compound & symmetry & case & theory & remark & result \\
\hline
Si(100)-(2×1) with the dangling bond of every dimer atom saturated by one F & - & surface Si atom (bonded to 3 Si, and to N of the adsorbate; 1.4 Å below the adsorbate-free surface's top heavy atom) beside reacted Ta(NMe2)5 (split into C8H24FN4Ta (with F from the slab, with no bond to the surface) and C2H6N (on Si)), areal coverage of 0.85 per square nanometer & PBEsol ΔSCF on r2SCAN+rVV10 geometries & its lab check passed, but had no case like this; other products may be lower; less sure, as electrons probably drifted into a level that the hole pulls down & binding energy Eb of the silicon 2p3/2 level with respect to the vacuum level of the surface without adsorbates (calibrated to one measured line) 106.20 eV; Si 2p3/2 binding energy shift relative to the substrate peak 0.56 eV \\
the reactant complex of the gas-phase oxygen transfer RhCl(PF3)2 + N2O → RhOCl(PF3)2 + N2 & - & singlet & r2SCAN-D4//ωB97X-D3(BJ) & not checked against measurements & enthalpy minus the summed enthalpies of the isolated reactants, all at 298 K -48.9 kJ/mol \\
reaction in water of the H2PO4⁻ anion with the silicon nitride model compound Si(NH2)2F-N(SiH3)2 to break the Si–N bond & - & associative pathway, 3 additional explicit waters, etchant concentration 1 mol/L & PBE0-D3(BJ)/SMD//B3LYP-D4 & this method missed its lab check & ΔG(separated reactants → adduct IM3) at 25 °C -60.3 kJ/mol; ΔG(separated reactants → adduct Int4) at 25 °C -22.0 kJ/mol; free-energy difference at 25 °C (fifth transition state, with Si–N cleavage, minus separated reactants) -9.9 kJ/mol; Gibbs free energy of the product complex relative to the separated reactants at 25 °C -53.4 kJ/mol \\
aluminium nitride (AlN) & - & (B_{Al}–N_{i}) defect complex, Cs-symmetric defect, net charge +2 & r2SCAN meta-GGA & - & mean B–N distance (defect B to 3 N neighbours) 1.461 Å; average distance between the defect N atom and 2 neighboring N atoms 1.420 Å; net spin magnetic moment 1 μB \\
B migration toward the interior of CoSi2 at its Co/Si-terminated (110) facet & - & B at 1.2 at./nm², from its strongest binding site on the surface to its strongest within 2.15 Å below it & rev-vdW-DF2 & not checked against measurements & overall classical barrier height (ZPE excluded) 0.39 eV; zero-point energy correction to the barrier -0.03 eV; rate prefactor ν at 300 °C 8.6e+12 s⁻¹ \\
Ag/m-HfO2(-111) (single adatom, clean surface) & - & - & r2SCAN+rVV10 & - & closest O separation at the energetically most favourable adsorption site 2.28 Å; height above the topmost atom of the clean surface at the most stable adsorption site 1.15 Å; Bader charge in the most favourable adsorption site 0.05 e; magnitude of the adatom's Hirshfeld magnetic moment (spin only) at the lowest-energy site 0.61 μB \\
overall reaction 10 Ti(CH3)Cl3(g) + 2 SiHCl3(g) + 4 H2(g) ⟶ TiSi2(s) + 9 TiCl4(g) + 10 CH4(g) & - & - & RPBE//rev-vdW-DF2 & this method missed its lab check, putting depositions too far uphill & ΔE_elec of reaction -11.07 eV; thermodynamic driving force as ΔG of reaction at 200 °C, each gas at 1 bar -10.67 eV; thermodynamic driving force as ΔG of reaction at 300 °C, each gas at 1 bar -10.76 eV; thermodynamic driving force as ΔG of reaction at 400 °C, each gas at 1 bar -10.83 eV \\
As-substituted diamond (Fd-3m, As/(As+C) = 1.56%, As content 2.8×10²¹ cm⁻³) & - & periodically repeated neutral dopants, lattice constants fixed at the undoped r2SCAN values, no SOC & HSE06 on r2SCAN geometries & this method missed its lab check & m*_opt (undoped host, rigid bands, same electron concentration) 0.425 m₀; unscreened Drude plasma frequency of the pure host with equivalent rigid-band electron doping 3.00 eV \\
alpha-aluminium oxide & - & (Y_{Al}–Zn_{Al}) defect complex, charge 0, spin 1/2, about C1 symmetry, nucleus: Y with 8 O at 2.07 to 3.04 Å, part of the defect, 4.19 Å from the atom with the most spin & DD-PBE0 on HSE06 geometries & the isotropic part lacks core polarization & isotropic part of the ⁸⁹Y hyperfine tensor -7.59 MHz; anisotropic ⁸⁹Y hyperfine parameter b (A∥ = a + 2b) -2.24 MHz \\
α-cristobalite SiO2(101) with a single-silanol density of 4.9 nm⁻² & - & band of the rock of CH3 bonded to N (mixed with the antisymmetric N-C stretch of CH3 bonded to N; the 2nd highest in wavenumber of 3 such; one mode per cell) at the reacting site before the step O-Hf(C5H5)(NMe2)(OH)* + H2O → O-Hf(C5H5)(OH)2* + HNMe2 (earlier: HfCp(NMe2)3 binds at O-H and loses NMe2 as HNMe2, then H2O replaces the grafted group's NMe2 with OH, releasing HNMe2), A_cell = 1.6 nm² & DFT (PBEsol) & not checked against measurements; rough, from few k-points & in-plane infrared intensity Ix + Iy per cell 1.4 km/mol \\
reaction Ru(C6H6)(chd)* → Ru(cyclo[CCHCHCHCHCH])(chd)* + H* on Ru(10-15) precovered with 11.8 H per nm² & - & 1.69 nm² cell, chd: 1,3-cyclohexadiene & RPBE//rev-vdW-DF2 & an adsorbate's ring lies on the surface, and has nearly left its metal; the reactant is unbound in this method, so this means little & Ea from the adsorbed reactant 1.17 eV \\
zinc-blende GaAs & F-43m & W on Ga's site, neutral, 1 unpaired electron, 1e20 defects/cm³ & HSE06 (partly with r2SCAN force constants) + T-matrix and Boltzmann transport & the same calculation in r2SCAN missed its lab check; leaves out scattering by the defect's spin or reorientation; from a small supercell, whose images affect the defect strongly; the force constants are rough & average phonon-defect scattering rate at 0.5 THz due to the mass difference only 0.030 ns⁻¹; average phonon-defect scattering rate at 1 THz due to the mass difference only 0.79 ns⁻¹; average phonon-defect scattering rate at 1.5 THz due to the mass difference only 14 ns⁻¹; average phonon-defect scattering rate at 2 THz due to the mass difference only 66 ns⁻¹; average phonon-defect scattering rate at 3 THz due to the mass difference only 23 ns⁻¹; average phonon-defect scattering rate at 4 THz due to the mass difference only 6.9 ns⁻¹ \\
Pca2₁ Hf0.5Zr0.5O2 with Ca on 3.12% and W on 3.12% of the cation sites & - & zero stress, single Hf15Zr15CaWO64 SQS, single domain, axis 1 ∥ long axis, axis 3 ∥ P (fluorite reference) & r2SCAN meta-GGA & not checked against measurements & elastic modulus C44 88 GPa; elastic modulus C55 80 GPa; elastic modulus C66 121 GPa \\
β-Si3N4(0001) with 6.0 NH2 and 6.0 NH per nm² & - & band of the C-H stretch of CH2 bonded to two C (the higher in wavenumber of 2 such; one mode per cell) at the reacting site after the step Ru(chd)(CO)3 → Ru(chd)(CO)2* + CO (chd = 1,3-cyclohexadiene), 1.5 nm² cell & DFT (PBEsol) & not checked against measurements; the product may have lower forms & IR intensity per cell with the field normal to the surface 12 km/mol \\
gas-phase dissociative ionization e⁻ + ZrCl3(NMe2) → ZrCl2(NMe2) + Cl⁺ + 2 e⁻ & - & - & CCSD(T)//ωB97X-D3(BJ) & not checked against measurements & reaction threshold energy from thermochemistry at 0 K 17.90 eV \\
hexagonal wurtzite ZnO(0001) slab between the C-terminated (111) surfaces of two TiC electrodes shorted together & - & 8-cation-layer monodomain film, abrupt interfaces, NaCl-type TiC strained to match & r2SCAN+rVV10 & this method missed its lab check; the electrode is strained by up to 5.7%; an electrode reconstructed; sensitive to the k-mesh; a band edge is near the Fermi level in r2SCAN+rVV10, so carriers may spill into the film; includes any change in the interface's bonding & electron barrier change ΔΦn upon polarization switching (away from the electrode minus toward it) -0.86 eV; λ_eff -0.043 Å \\
a single Ti adatom at a close-packed step of Pt(100) & - & - & transition-state theory on RPBE with r2SCAN+rVV10's prefactor & the same calculation in r2SCAN+rVV10 missed its lab check on barriers; the adatom is metastable, as it's lower once it enters or rearranges the surface & hop-over (roll-over) step-descent rate per path at 25 °C 2.4e-12 s⁻¹; hop-over (roll-over) step-descent rate per path at 100 °C 1.7e-07 s⁻¹; hop-over (roll-over) step-descent rate per path at 250 °C 0.060 s⁻¹; hop-over (roll-over) step-descent rate per path at 400 °C 71 s⁻¹ \\
elementary step SiH3CH3* → SiH2CH3* + H* on RuSi(110) (CsCl structure, Ru/Si termination) precovered with 14.4 Si nm⁻² & - & lateral cell area: 0.97 nm² & harmonic transition-state theory on r2SCAN+rVV10//rev-vdW-DF2 & the same calculation in rev-vdW-DF2 missed its lab check on clean surfaces' barriers; the surface itself rearranges & log₁₀(k_−1/s⁻¹), reverse step, per site with θ = 1 for each reacting adsorbate, T = 300 °C 3.4 \\
C-type yttrium(III) oxide & - & (Al_{Y}–H_{i}) defect complex, charge 0, spin 1/2, on the Y site with 6 O at a mean 2.28 Å, about C1 symmetry, nucleus: H with 1 O at 1.90 Å and 4 Y at 2.27 to 2.70 Å, part of the defect and with the most spin & DD-PBE0 on HSE06 geometries & this charge is never the stable one & A_iso(¹H) 968 MHz; ¹H anisotropic hyperfine constant b (A∥ = a + 2b) -2.03 MHz; site spin magnetisation (Voronoi-cell integration) 0.550 electrons \\
N on Si's site near the interface of pseudomorphic Si0.75Ge0.25 on Si(001) & - & 3.1 Å into the Si0.75Ge0.25 from interface 1 & TASK & one site in one model; one charge is only metastable; the same calculation in HSE06 missed its lab check & thermodynamic charge transition level ε(+1/0) referenced to the Si0.75Ge0.25 valence band maximum -0.17 eV \\
the gas-phase ligand exchange In(CH3)3 + GeH4 → InH(CH3)2 + GeH3CH3 & - & - & transition-state theory with Eckart tunneling on r2SCAN-D4//ωB97X-D3(BJ) & not checked against measurements & log10 of the bimolecular rate constant in cm³/(molecule·s) at 100 °C (high-pressure limit) -32.7; log10 of the bimolecular rate constant in cm³/(molecule·s) at 200 °C (high-pressure limit) -28.7; log10 of the bimolecular rate constant in cm³/(molecule·s) at 300 °C (high-pressure limit) -26.1; log10 of the bimolecular rate constant in cm³/(molecule·s) at 400 °C (high-pressure limit) -24.2 \\
Mg3CdTe4 & P-43m & Ir on Cd's site, an ordered alloy & r2SCAN+rVV10 & the spin is unsure & number of unpaired electrons in the +2 charge state 1; number of unpaired electrons in the +1 charge state 2; number of unpaired electrons in the 0 charge state 3; number of unpaired electrons in the -1 charge state 2; μ_Ir in the PAW sphere at defect charge state q = +2 0.47 μB; μ_Ir in the PAW sphere at defect charge state q = +1 1.05 μB \\
gas-phase ligand exchange Rh(Me-amd)(CO)2 + BH3 → RhH(CO)2 + BH2N(C(CH3)(NCH3))(CH3) & - & Me-amd: N,N'-dimethylacetamidinate & ωB97X-D3(BJ) & - & reaction entropy ΔSr (298 K, 1 bar) 41.8 J/(mol K) \\
bare Ge(111), with adatoms and rest atoms (2×2) & - & etch step CH3Cl(g) → CH3 (on 1 Ge) + Cl (on 1 Ge) (CH3Cl breaking its C-Cl bond), 1.66 nm² slab model & r2SCAN+rVV10 & its k-points omit Γ, so the gap may be too wide & HOMO level of the slab before the etch step (E_vac = 0) -4.79 eV; E_LUMO − E_vac of the slab before reaction -4.20 eV \\